First-principles data

YNi5Si3 (Cmcm); r2SCAN; E_f -0.69 eV per atom
cotunnite-type MnF2 (Pnma); r2SCAN+U+rVV10; ρ_calc 4.84 g/cm3; decomposition energy (negative if stable) 35 meV atom⁻¹; vs lab value: MnF2 (P42/mnm): density = 3.891 g/cm³ (298 K)